| crystal | case | method | O-Zr separation at the saddle point (bond formed in the reaction) [angstrom] | H-F separation at the saddle point (bond formed in the reaction) [angstrom] | interatomic H-O distance in the activated complex (bond cleaved by the reaction) [angstrom] | interatomic F-Zr distance in the activated complex (bond cleaved by the reaction) [angstrom] | lower bound on ν‡, the imaginary frequency at the saddle point [cm^-1] |
|---|---|---|---|---|---|---|---|
| β-ZrF4(100) slab | ligand transfer F* + Hhfac → hfac* + HF, which hands hfac to a top Zr atom (originally bonded to 6 F), in-plane supercell area: 1.54 nm2 | r2SCAN+rVV10 | 2.24 | 1.31 | 1.09 | 2.10 | 510 |